Computed values

Formula  Symmetry  Theory  Result  lab value
rhombohedral CsNbO3  No. 160  RPA@r2SCAN  formation energy -2.51 eV/atom  -
tetragonal LaNbO4  No. 88  PBEsol  lowest optical phonon at the zone centre (negative if imaginary) 78.83 cm⁻¹; mean electronic relative permittivity 4.768; long-wavelength refractive index (mean over directions) 2.184; birefringence (extraordinary less ordinary index) -0.050  LaNbO4 (fergusonite, C2/c): refractive index = 2.187 (single crystal, greatest principal value)
rhombohedral CsNbI6  No. 166  PBEsol  lowest optical phonon at the zone centre (negative if imaginary) -26.01 cm⁻¹  -
hexagonal BaO  No. 176  HSE06  theoretical band gap 2.48 eV  BaO (rocksalt, Fm-3m): band gap = 4.0 eV
cubic NaBaYWO6  No. 216  HSE06  volume 14.2 Å³/atom  -
monoclinic Sn3GeO4  No. 6  r2SCAN+rVV10  density 5.464 g/cm³; mean distance to the nearest neighbour 2.043 Å; lattice constant a 4.096 Å; lattice constant b 3.225 Å; lattice constant c 11.34 Å; β of the conventional cell 90.58 °  -
In4AlN4Sb  R3m  PBEsol  theoretical band gap 0.00 eV  -
tetragonal RbIr2As2  No. 139  PET-MAD-S 1.6 (machine-learned potential)  lowest optical phonon at the zone centre (negative if imaginary) 76.12 cm⁻¹  -